Simulation summary

According to HISS, the (100) surface of La3Ni7Cu2 (C2/m) (4.1 Å film) (remark: doubtful) has an electron work function of 3.3 eV.

According to SCAN, the (10-10) facet of Ta2Nb intermetallic (P-3m1, trigonal) (d_slab = 16.1 Å) has an electron work function of 3.9 eV.

According to HSE06, the (0 1 0) facet of FeIrB (iron iridium boride) (Fdd2, orthorhombic) (d_slab = 9.7 Å) has an electron work function of 5.2 eV.

According to N12, the (10-10) facet of MoPd5 intermetallic (P-62m, hexagonal) (d_slab = 16.5 Å) has an electron work function of 4.5 eV.